{"formula": "LiAlSi7C8", "sg": "Cm, No. 8", "xc": "r2SCAN+rVV10", "atomic volume [A^3/atom]": 10.2}
{"formula": "ZnInGaP4H4", "sg": "I-4, No. 82", "xc": "a search for surface states (r2SCAN)", "calculated surface Eg with a semi-local functional [eV]": 2.08}
{"formula": "MgRuAl2", "sg": "P4/mmm, No. 123", "xc": "r²SCAN", "shear modulus of elasticity [GPa]": 73.8, "elastic modulus [GPa]": 181}
{"formula": "B3P", "sg": "Pa-3, No. 205", "xc": "r²SCAN", "atomic volume [A^3/atom]": 11.9}
{"formula": "Cs2Sn2O3", "sg": "R-3m, No. 166", "case": "(0001) surface", "xc": "r²SCAN", "VBM depth below vacuum [eV]": 2.65}
{"formula": "Sr7Cu16ZnO24", "sg": "Pm", "xc": "r2SCAN+U", "heat of formation [eV/atom]": -1.49}
{"formula": "ordered Cs0.5Rb0.5In0.5Al0.5Se2", "sg": "P4/nbm, No. 125", "xc": "r2SCAN+rVV10", "heat of formation [eV/atom]": -1.22}
{"formula": "LaW2SbO9", "sg": "C2/c, No. 15", "xc": "DD-r2SCANH with spin-orbit coupling", "calculated electronic band gap [eV]": 6.12}